{"formula": "gas-phase oxidative addition Cu(hfac) + N2H4 → Cu(hfac)(NH2)2", "case": "hfac: hexafluoroacetylacetonate", "xc": "ωB97M-V//ωB97X-D3(BJ)", "remark": "spin-contaminated", "Eckart transmission coefficient for the highest-energy transition state at 100 °C": 1.3, "Eckart transmission coefficient for the highest-energy transition state at 200 °C": 1.2, "Eckart transmission coefficient for the highest-energy transition state at 300 °C": 1.1, "Eckart transmission coefficient for the highest-energy transition state at 400 °C": 1.1}
{"formula": "gas-phase ligand-transfer reaction leading from MoF5 + Al(N(CH3)2)3 to Mo(N(CH3)2)F4 + Al(N(CH3)2)2F", "xc": "ωB97M-V//ωB97X-D3(BJ)", "Eckart transmission coefficient for the highest-energy transition state at 100 °C": 1, "Eckart transmission coefficient for the highest-energy transition state at 200 °C": 1, "Eckart transmission coefficient for the highest-energy transition state at 300 °C": 1, "Eckart transmission coefficient for the highest-energy transition state at 400 °C": 1}